Simulation summary

CuAlSeTe (Cc); MACE-MPA-0+D3(BJ) (machine-learned potential) (remark: without LO-TO splitting); top zone-centre optical mode 335 cm-1
RuCu3Al8 (Pm-3m), Cd substituting for Al, 1 out of 32; r²SCAN; a-axis length 5.792 angstrom; ⟨d⟩ from the doped site to its 4 NNs 2.603 angstrom; change in average atomic volume 0.882 %
SrGa2B2O7 (Cmcm); MS1; calculated largest eigenvalue gap in the neighborhood of the Fermi level 4.690 eV; calculated highest occupied to lowest unoccupied eigenvalue gap 4.690 eV
Mg6Ga2N (111) (Fm-3m), 14.9 Å slab; rev-vdW-DF2; E_vac − EF 3.97 eV